First-principles data

Task: estimate the r²SCAN+rVV10 result for the 4H-SiC(0001) surface with one OH on every topmost Si atom, after substitution of Cl for 6.1 OH per nm² (lateral cell area of 0.98 nm²) (remark: on the hexagonally stacked one of this polytype's two terraces; the starting surface has a lower form).
Answer: number of broken back bonds per cell 0.0

Q: What does r²SCAN+rVV10 give for MoCl5 adsorbed on a full inhibitor layer of butyl(dimethylamino)dimethylsilane (bound by SiMe2(nBu)(NMe2) → SiC8H20N* + ½ H2; 2.0 per nm²), less one molecule per cell, on bare tungsten(110) (lateral cell area: 1.48 nm²) (remark: not checked against measurements)?
A: The adsorption energy for molecular (undissociated) adsorption, negative if favorable is -6.71 eV.

Q: What does CCSD(T)//ωB97X-D3(BJ) give for the gas-phase DI channel e⁻ + BeBr2 → 2e⁻ + BeBr⁺ + Br (remark: not checked against measurements)?
A: The thermochemical threshold at 0 K is 13.35 eV.

Task: estimate the CCSD(T)//PBE0-D3(BJ) result for the gas-phase reaction TiCl2(OiPr)2 → TiCl2(OiPr) + OiPr (remark: not checked against measurements).
Answer: BDE_298 419.9 kJ mol⁻¹

Q: What does ωB97X-D3(BJ) give for gaseous CrO2I2⁻ (doublet, anion of: diiododioxochromium)?
A: The Hirshfeld partial charge on chromium is 0.46 e, the Hirshfeld charge per O atom is -0.39 e, the Hirshfeld charge per I atom is -0.34 e, the Hirshfeld atomic spin population of chromium is 1.04, the Hirshfeld spin density on each oxygen atom is -0.05 and the Hirshfeld spin density on each iodine atom is 0.03.

Q: What does r2SCAN give for cubic SiC (3C, F-43m) doped with 4.5×10²⁰ cm⁻³ N (0.926% of the Si sites) (periodic doping, neutral charge state, lattice vectors held at pristine r2SCAN values, 3m symmetry at the dopant, SOC off) (remark: not checked against measurements)?
A: The calculated mean energy of the majority-spin N p level in the gap (above the valence band edge) is 0.98 eV, the calculated bottom of the majority-spin N p level in the gap (above the valence band edge) is 0.93 eV, the calculated top of the majority-spin N p level in the gap (above the valence band edge) is 1.00 eV, the majority-spin N p gap-state occupancy is 100 % and the share on N of the majority-spin N p level in the gap is 36 %.

Task: estimate the B2GP-PLYP-D3(BJ)//ωB97X-D3(BJ) result for the reaction HfCl4(C2H4)(g) + e⁻ → HfCl3(C2H4)⁺(g) + Cl⁻(g) + e⁻ (remark: not checked against measurements).
Answer: thermochemical threshold at 0 K 7.74 eV

Task: estimate the PBE0-D3(BJ)//ωB97X-D3(BJ) result for the gas-phase dissociative ionization e⁻ + Si(OMe)2(OiPr) → Si(OMe)2⁺ + OiPr + 2 e⁻ (remark: not checked against measurements).
Answer: thermochemical threshold at 0 K 11.29 eV